Calculated properties

compound  symmetry  theory  result
tetragonal Li12AgTi5Si6O29  P4mm  HSE06 hybrid DFT  density 3.20 g/cm³; energy above competing phases 37 meV/atom
KY2NiO4  C2/m  r2SCAN+U  computed band gap 2.46 eV